With r²SCAN, we obtain for Cu2 S3 Si1 Te1 Zn1 in Cm a 3d-projected electron count per Cu site in the occupied bands of 9.8, a Cu 3d-band center vs. VBM (occupied states) of -2.09 eV, a 3d-projected electron count per Zn site in the occupied bands of 10, a Zn 3d-band center vs. VBM (occupied states) of -7.65 eV, a 3p-projected electron count per Si site in the occupied bands of 2.3 and a 5s-projected electron count per Te site in the occupied bands of 1.8.
With r²SCAN, we obtain for RhPt9Ga2 in P4/mmm a 4d-projected electron count per Rh site in the occupied bands of 8.2, a normalized first moment of the occupied Rh 4d projected density of states about E_F of -2.67 eV, a 5d-projected electron count per Pt site in the occupied bands of 8.9, a normalized first moment of the occupied Pt 5d projected density of states about E_F of -3.56 eV, a 4s-projected electron count per Ga site in the occupied bands of 1.2 and a normalized first moment of the occupied Ga 4s projected density of states about E_F of -7.40 eV.
With r²SCAN+rVV10, we obtain for Ga2 Se4 Te1 in I4/m a 4s-projected electron count per Ga site in the occupied bands of 1.0, a Ga 4s-band center vs. VBM (occupied states) of -7.05 eV, a 4p-projected electron count per Ga site in the occupied bands of 1.7, a 5s-projected electron count per Te site in the occupied bands of 2.0, a Te 5s-band center vs. VBM (occupied states) of -10.17 eV and a 5p-projected electron count per Te site in the occupied bands of 3.7.
With r²SCAN, we obtain for dicalcium germanide (Ca2Ge) in Fm-3m a 4s-projected electron count per Ge site in the occupied bands of 1.7, a Ge 4s-band center vs. VBM (occupied states) of -6.91 eV, a 4p-projected electron count per Ge site in the occupied bands of 4.6 and a Ge 4p-band center vs. VBM (occupied states) of -0.56 eV.
Calculations on tetragonal dysprosium orthoniobate with r²SCAN yield a 5d-projected electron count per Dy site in the occupied bands of 1.1, a Dy 5d-band center vs. VBM (occupied states) of -2.90 eV, a 4d-projected electron count per Nb site in the occupied bands of 2.6, a Nb 4d-band center vs. VBM (occupied states) of -3.36 eV, a 2p-projected electron count per O site in the occupied bands of 4.8 and an O 2p-band center vs. VBM (occupied states) of -2.10 eV.
With r²SCAN, we obtain for Ga4 Ta2 Zr1 in I4/mmm a 4p-projected electron count per Ga site in the occupied bands of 2.2 and a normalized first moment of the occupied Ga 4p projected density of states about E_F of -3.72 eV.
Calculations on CsRbSiTeS2 in C2/m with r²SCAN+rVV10 yield a 5p-projected electron count per Cs site in the occupied bands of 6.0, a Cs 5p-band center vs. VBM (occupied states) of -8.25 eV, a 4p-projected electron count per Rb site in the occupied bands of 6.0, a Rb 4p-band center vs. VBM (occupied states) of -10.79 eV, a 3p-projected electron count per Si site in the occupied bands of 2.3 and a 5s-projected electron count per Te site in the occupied bands of 1.8.
With r²SCAN+rVV10, we obtain for Hg1 I4 Na1 Rb1 in P2_1/m a 4p-projected electron count per Rb site in the occupied bands of 6.0, a Rb 4p-band center vs. VBM (occupied states) of -10.22 eV, a 5d-projected electron count per Hg site in the occupied bands of 10, a Hg 5d-band center vs. VBM (occupied states) of -6.11 eV, a 5p-projected electron count per I site in the occupied bands of 5.6 and an I 5p-band center vs. VBM (occupied states) of -1.25 eV.
With r²SCAN, we obtain for Cr12 Ga2 S24 Zn3 in I-4m2 a 3d-projected electron count per Zn site in the occupied bands of 10, a Zn 3d-band center vs. VBM (occupied states) of -6.97 eV, a 4s-projected electron count per Ga site in the occupied bands of 1.0, a Ga 4s-band center vs. VBM (occupied states) of -8.39 eV, a 4p-projected electron count per Ga site in the occupied bands of 1.6 and a 3d-projected electron count per Cr site in the occupied bands of 4.7.
Calculations on Bi1 K1 Mg1 Se3 in P2_1/m with r²SCAN+rVV10 yield a 3p-projected electron count per K site in the occupied bands of 6.0, a K 3p-band center vs. VBM (occupied states) of -13.27 eV, a 6s-projected electron count per Bi site in the occupied bands of 2.0, a Bi 6s-band center vs. VBM (occupied states) of -9.80 eV, a 6p-projected electron count per Bi site in the occupied bands of 2.3 and a 4p-projected electron count per Se site in the occupied bands of 5.0.
Calculations on C3 Cr4 Ta2 Zn3 in C2/c with r²SCAN yield a 2p-projected electron count per C site in the occupied bands of 3.3 and a normalized first moment of the occupied C 2p projected density of states about E_F of -5.02 eV.
Calculations on Hf3 In4 in P4/mbm with r²SCAN yield a 5d-projected electron count per Hf site in the occupied bands of 3.1, a normalized first moment of the occupied Hf 5d projected density of states about E_F of -1.85 eV, a 5s-projected electron count per In site in the occupied bands of 1.1, a normalized first moment of the occupied In 5s projected density of states about E_F of -6.00 eV, a 5p-projected electron count per In site in the occupied bands of 2.1 and a normalized first moment of the occupied In 5p projected density of states about E_F of -3.08 eV.
Calculations on As1 Ca1 Sc1 in I4/mmm with r²SCAN yield a 3d-projected electron count per Sc site in the occupied bands of 1.9, a normalized first moment of the occupied Sc 3d projected density of states about E_F of -1.70 eV, a 4s-projected electron count per As site in the occupied bands of 1.7, a normalized first moment of the occupied As 4s projected density of states about E_F of -11.49 eV, a 4p-projected electron count per As site in the occupied bands of 4.6 and a normalized first moment of the occupied As 4p projected density of states about E_F of -3.46 eV.
Calculations on Y2Ni3Ru in R-3m with r²SCAN yield a 4d-projected electron count per Y site in the occupied bands of 2.3, a normalized first moment of the occupied Y 4d projected density of states about E_F of -2.48 eV, a 3d-projected electron count per Ni site in the occupied bands of 8.8, a normalized first moment of the occupied Ni 3d projected density of states about E_F of -1.92 eV, a 4d-projected electron count per Ru site in the occupied bands of 7.5 and a normalized first moment of the occupied Ru 4d projected density of states about E_F of -2.21 eV.
Calculations on Ba5 P3 in C2/m with r²SCAN+rVV10 yield a 5p-projected electron count per Ba site in the occupied bands of 6.0, a normalized first moment of the occupied Ba 5p projected density of states about E_F of -14.56 eV, a 3p-projected electron count per P site in the occupied bands of 4.9 and a normalized first moment of the occupied P 3p projected density of states about E_F of -2.37 eV.
With r²SCAN+U+rVV10, we obtain for (VO)2F4·3H2O in C2/c a 2p-projected electron count per F site in the occupied bands of 5.6 and a F 2p-band center vs. VBM (occupied states) of -4.77 eV.
Calculations on Mg2RhAu in Fm-3m with r²SCAN yield a 4d-projected electron count per Rh site in the occupied bands of 8.9, a normalized first moment of the occupied Rh 4d projected density of states about E_F of -2.08 eV, a 5d-projected electron count per Au site in the occupied bands of 9.8 and a normalized first moment of the occupied Au 5d projected density of states about E_F of -5.43 eV.
With r²SCAN, we obtain for B1 Ir1 Pt1 in Fdd2 a 5d-projected electron count per Ir site in the occupied bands of 7.8, a normalized first moment of the occupied Ir 5d projected density of states about E_F of -3.80 eV, a 5d-projected electron count per Pt site in the occupied bands of 8.9, a normalized first moment of the occupied Pt 5d projected density of states about E_F of -3.61 eV, a 2p-projected electron count per B site in the occupied bands of 2.5 and a normalized first moment of the occupied B 2p projected density of states about E_F of -5.51 eV.
Calculations on Pd4 Si2 Sr3 in C2/m with r²SCAN yield a 4d-projected electron count per Pd site in the occupied bands of 9.5, a normalized first moment of the occupied Pd 4d projected density of states about E_F of -3.25 eV, a 3p-projected electron count per Si site in the occupied bands of 3.2 and a normalized first moment of the occupied Si 3p projected density of states about E_F of -2.88 eV.
With r²SCAN, we obtain for Cu2 La1 Sb2 in Cmcm a 5d-projected electron count per La site in the occupied bands of 2.3, a normalized first moment of the occupied La 5d projected density of states about E_F of -2.66 eV, a 4f-projected electron count per La site in the occupied bands of 0.2, a normalized first moment of the occupied La 4f projected density of states about E_F of -1.73 eV, a 3d-projected electron count per Cu site in the occupied bands of 9.8 and a normalized first moment of the occupied Cu 3d projected density of states about E_F of -3.02 eV.
With r²SCAN+rVV10, we obtain for La1 Na3 Np2 Se6 in C2/m a 4p-projected electron count per Se site in the occupied bands of 4.7 and a Se 4p-band center vs. VBM (occupied states) of -2.85 eV.
With r²SCAN, we obtain for Ag1 Au9 Mg2 in P4/mmm a 4d-projected electron count per Ag site in the occupied bands of 9.9, a normalized first moment of the occupied Ag 4d projected density of states about E_F of -4.61 eV, a 5d-projected electron count per Au site in the occupied bands of 9.8 and a normalized first moment of the occupied Au 5d projected density of states about E_F of -4.69 eV.
With r²SCAN, we obtain for Al2 Cr1 Ir2 Mg1 Ti2 in P-4m2 a 3p-projected electron count per Al site in the occupied bands of 2.7 and a normalized first moment of the occupied Al 3p projected density of states about E_F of -3.79 eV.
With r²SCAN+rVV10, we obtain for MoOCl4 in P-1 a 4d-projected electron count per Mo site in the occupied bands of 3.8, a Mo 4d-band center vs. VBM (occupied states) of -3.99 eV, a 2p-projected electron count per O site in the occupied bands of 4.3, an O 2p-band center vs. VBM (occupied states) of -3.67 eV, a 3p-projected electron count per Cl site in the occupied bands of 5.2 and a Cl 3p-band center vs. VBM (occupied states) of -1.65 eV.